cubic TaC (space group Fm-3m), free-standing (100) nanofilm (thickness 0.89 nm), 4-layer slab by r2SCAN => optimized spacing between layers 1 and 2, counted from the top surface 2.204 Å, optimized spacing between layers 2 and 3, counted from the top surface 2.207 Å, optimized spacing between layers 3 and 4, counted from the top surface 2.204 Å